Calculated properties

1. (100)-oriented MnP-type platinum monosilicide surface, 13.9 Å thick film: PBEsol electronic DOS in a window of about ±0.2 eV centered on the Fermi energy 0.297 states/eV per atom
2. ruthenium metal (Ru), film, in (10-10) orientation,, about 12 Å thick, with iron in place of the outermost ruthenium: r²SCAN total magnetic moment per atom 0.56 μB/atom
3. ZrSnGeSi3N8 (space group No. 6): PBE directional harmonic mean hole mass ⟨1/m_h*⟩⁻¹ 1.890 m_e, mixing energy relative to Sn2GeSi3N8 and Zr2GeSi3N8 in the Pm structure 7.153 meV per atom
4. CdHgZnS3 (space group Cm): PET-OMat-S (machine-learned potential) atomic volume 24.2 A^3/atom
5. BiSbSeTe2 (space group No. 11), freestanding sheet, 2-layer: PBE+D3(BJ) ionisation energy 4.91 eV
6. zirconium orthogermanate (ZrGeO4) (space group No. 88), (001) facet, 10.5 Å thick film: SevenNet-l3i5 (machine-learned potential) surface energy 0.89 J m⁻²
7. Ni2SbPS6 (space group P31m), Cu substituting for Ni, 25% Cu: LDA+U (remark: doubtful: the moment doesn't fit the electron count, so bands are partly filled on this k-mesh) net μ_spin per cell 2.31 μB, largest on-site spin moment 0.870 μB
8. (11-20)-oriented Ga2NP surface (space group No. 156), 7.0 Å thick film: PBE+D3(BJ) electron affinity 4.18 eV
9. lead(IV) fluoride (PbF4) (space group No. 139), freestanding sheet, 1 monolayer: LDA CBM effective mass 1.07 m_e
10. MoSSe (space group No. 186): PBE+D3(BJ) length of lattice vector a 3.210 Å, c 12.36 Å
11. trogtalite (cobalt diselenide), (001) facet, 5.8 Å thick film: PBE electron affinity 4.56 eV
12. (10-10)-oriented anti-NiAs-type niobium mononitride surface, 5.0 Å thick film: PBEsol calculated band gap E_g 0.00 eV [observed: bulk NbN (phase not stated): band gap = 0 eV (a metal, no gap)]
13. rock-salt ScN (space group Fm-3m), neutral N vacancy, 32-atom cell: LDA electronic DOS in a window of about ±0.4 eV centered on the Fermi energy 0.153 states/eV per atom
14. Si3CGe2 (space group Imm2), (100) surface, 3.6 Å film: PBEsol electron affinity 4.26 eV
15. ZrTiH4 (space group No. 12), neutral vacant titanium site, 24 atoms per supercell, pure elements as reference: SevenNet-l3i5 (machine-learned potential) (remark: doubtful) ΔE_f 2.09 eV
16. In2GaAlP4 (space group Cm): HSE06 calculated minimum direct band gap 2.084 eV
17. Li2Sb2Se3S (space group Pm): HSE06 calculated band gap E_g 0.34 eV
18. (11-20)-oriented alpha-germanium monotelluride surface, 6.2 Å thick film: HSE06@PBE calculated minimum direct band gap 0.962 eV
19. CuGaSSe (space group No. 9), substitutional iodine on the sulfur site, 1-in-8 doping, with +0.75% equibiaxial strain parallel to (001), a {001} plane of the underlying tetragonal lattice: PBE length of lattice vector a 7.865 Å, unit cell dimension b 7.868 Å, c 6.823 Å, mean dopant–neighbour distance over the 4 closest atoms 2.768 Å, lattice volume change on a per-atom basis 3.355 %
20. Bi2Sb2Se3Te3 (space group Cm), (010) surface, 4.2 Å film: PBE average nearest-neighbor distance 2.700 Å, height difference between the highest and lowest nuclei in the film 4.149 Å, minimum nearest-neighbour distance 2.560 Å
21. SrPtIn2 (space group No. 63): PBEsol (remark: doubtful: it includes the strain energy of another functional's geometry) ΔE_f -0.70 eV/atom
22. ThPdSn (space group F-43m), (110) surface, 11.9 Å film: r²SCAN average nearest-neighbor distance 2.830 Å, height difference between the highest and lowest nuclei in the film 9.655 Å, minimum nearest-neighbour distance 2.743 Å
23. CdNiS2 (space group No. 156), substitutional gallium on the cadmium site, dopant: Ga, 25%: PBE net μ_spin per cell 4.591 μB, largest on-site spin moment 0.844 μB
24. Cu2CdSiSe4 (space group No. 82), substitutional manganese on the copper site (site 2 of 2), dopant: Mn, 12.5%: PBEsol net μ_spin per cell 4.091 μB, largest on-site spin moment 3.736 μB